Calculated properties

We ran r2SCAN on LiCePO [P4/nmm] and found that its volume per atom is 16 Å³/atom.
We ran r2SCAN on GaAsP2O8 [C2] and found that its volume per atom is 12 Å³/atom.
When LiLa2TaO6 [R-3] is calculated with HSE06, the volume per atom is 13 Å³/atom.
We ran r2SCAN on Na2CuAlSb2 [P-4m2] and found that its volume per atom is 23 Å³/atom.